H-substituted ZrSi$_{2}$(021) (Si-terminated, one Si → H, site depth 5.6 Å) (axes c < a < b, H sits at the side of the vacancy, whose formation is included) was studied in rev-vdW-DF2, where its z(H) − z(top atoms of clean surface) equals -5.58 angstrom, its H displacement from the ideal lattice site equals 1.20 angstrom, its shortest H–Zr distance equals 2.10 angstrom, its shortest H–Si distance equals 2.47 angstrom, its Bader effective charge of H equals -0.51 e and its maximum host-atom displacement equals 0.27 angstrom.